First-principles data

With PBEsol, we obtain for Ag4Hg5Al [P4/mmm] an average volume per atom of 19.0 Å3/atom.

With r2SCAN+rVV10, we obtain for p-chloranil (C₆Cl₄O₂) (-1.5% biaxial strain in the (001) plane) a hole conductivity effective mass (directional harmonic mean) of 2.244 m_0.

Calculations on tetragonal Au₄CuIn₄ [I4̄2m] with v2-sregTM yield a near-Fermi-level density of states (DOS, window half-width ≈ 0.2 eV) of 0.321 states/eV per atom.

Calculations on tetragonal HfMn₂Ni₉ [P4/mmm] with r²SCAN yield an average volume per atom of 11.7 Å3/atom.

Calculations on orthorhombic ErZrCo₂ [Amm2] with MACE-MPA-0 (machine-learned potential) yield a lowest optical phonon frequency at Γ (imaginary shown as negative) of 108.5 cm^-1.

With HSEsol, we obtain for trigonal PdAuCu₃In [P3m1] an average volume per atom of 14.3 Å3/atom.

With PBEsol, we obtain for trigonal Mn₂FePtNi₂ [P3m1] an average volume per atom of 12.2 Å3/atom.

Calculations on VRuCoAl [P4mm] with PET-OMat-S (machine-learned potential) yield an average volume per atom of 12.8 Å3/atom.